First-principles data

| compound | case | method | remark | segregation energy from its most stable site in bulk W (negative if bound) (most stable site) [eV] |
|---|---|---|---|---|
| F at the Σ3 (112)[1-10] CTB in BCC W | 1.36 solute atoms per nm² | r2SCAN | this method missed its lab check | -1.15 |